Si0.5Ge0.5(100)-(2×1), with one H on each dimer atom, recoil ejection of Ge from the surface, kick along the outward normal to the Ge atom, which has 3 Ge-Ge and 1 Ge-Si bonds to the surface and lies 2.66 Å below the highest atom, 1.22 nm² cell at 0 K / r²SCAN (remark: Bader's method divides the host's own bonds unreliably) / pre-recoil Bader charge QB of the Ge that receives the kick -0.13 e / average net atomic charge (Bader) per Ge atom bonded to it before the recoil is applied -0.03 e / average net atomic charge (Bader) per Si atom bonded to it before the recoil is applied 0.81 e